Computed values

* orthorhombic Cu2ZnGeS4, Cu vacancy, in the growth regime where the defect forms most readily: r2SCAN with HSE06 band edges formation energy in the 0 charge state with the Fermi level at the valence band maximum 0.90 eV, formation energy in the -1 charge state with the Fermi level at the valence band maximum 0.99 eV
* Hf0.767Sc0.233N (Fm-3m, #225), random solid solution: r2SCAN (remark: Its Hf was calculated without spin, though such an ion may have a moment. In our three tests the state with spin was the lower, so these values may be a wrong state's) average Sc–N nearest-neighbor distance 2.26 angstrom, average Hf–N nearest-neighbor distance 2.26 angstrom